Computed values

Sb4SeTe5 [Cm], neutral Te vacancy (site 1 of 5), 30-atom cell, from the pure elements / r²SCAN+D3(BJ) / formation energy: 1.6 eV
Pd<sub>5</sub>Au<sub>4</sub>Bi(110) surface [P4/mmm], 9.5-Å-thick slab / SevenNet-l3i5 (machine-learned potential) / surface energy: 0.7 J/m²